Simulation summary

## atomistic model 3 of SiO2 on the (001) surface of silicon, Si atom (bonded to 2 O at 1.62 to 1.85 Å and 2 Si at 2.34 to 2.38 Å; 4.3 Å from the defect's centre; 0.8 Å into the Si from the interface) at a Si vacancy (charge +1; spin moment 1 μB; 0.6 Å into the Si from the interface) in a stack
HSE06 results
remark: one small model of the interface; includes a wider rearrangement of the stack; atoms move off their sites; not converged with the cell's size
ground-state intrinsic atomic orbital (IAO) charge on the silicon atom: 0.95 e